First-principles data

## Bi3Sb (space group R-3m)
r2SCAN+D4 results
net spin moment: 0.00 μB per atom

## Ca16La7ZnSb8O48 (space group P1, triclinic)
r2SCANh results
remark: the magnetic order is undecided
net spin moment: 0.01 μB per atom

## Th2HgTe (space group Fm-3m, cubic)
r2SCAN+rVV10 results
net spin moment: 0.00 μB per atom

## Rb16W7O29 (space group P1, triclinic)
r2SCAN results
net spin moment: 0.00 μB per atom

## Ta6Co8Be15 (space group Fm-3m)
r2SCAN results
net spin moment: 0.00 μB per atom

## CuMg30BSe32 (space group C2, monoclinic)
HSEsol results
net spin moment: 0.00 μB per atom

## Ti47VGe47Si (space group Pm, monoclinic)
r2SCAN results
remark: the magnetic order is undecided
net spin moment: 0.00 μB per atom

## AgTaO3 (space group R-3, rhombohedral)
HSE06 results
net spin moment: 0.00 μB per atom

## LiBi4S7 (space group C2/m, monoclinic)
r2SCAN+rVV10 results
net spin moment: 0.00 μB per atom

## Ba4TiO6 (space group I4/mmm, tetragonal)
r2SCAN results
net spin moment: 0.00 μB per atom

## Hf4Ge7MoF32 (space group Pm, monoclinic)
r2SCAN+rVV10 results
remark: the magnetic order is undecided
net spin moment: 0.09 μB per atom

## LiRh3O6 (space group I4_1/amd, tetragonal)
r2SCAN results
remark: the magnetic order is undecided
net spin moment: 0.20 μB per atom

## Sc7Al9O24 (space group Cm, monoclinic)
r2SCAN results
net spin moment: 0.00 μB per atom

## Sr7Cd4As4Te5 (space group R-3m, rhombohedral)
r2SCAN+rVV10 results
net spin moment: 0.00 μB per atom

## Cu4PSe4I (space group I-4, tetragonal)
r2SCAN results
net spin moment: 0.00 μB per atom

## CeZr6Sn16TcO48 (space group P3, trigonal)
r2SCAN results
remark: the magnetic order is undecided
net spin moment: 0.04 μB per atom